{"formula": "monoclinic zirconium oxide", "sg": "P21/c", "case": "niobium–yttrium defect pair (Nb(Zr)–Y(Zr)), charge +1, spin 1/2, about C1 symmetry, nucleus: Nb with 7 O at 1.89 to 2.28 Å, part of the defect, 3.69 Å from the atom with the most spin", "xc": "r²SCAN on HSE06 geometries", "remark": "not checked against measurements; the sign means little, as η is near 1", "quadrupole coupling eQVzz/h of ⁹³Nb [MHz]": -69.0}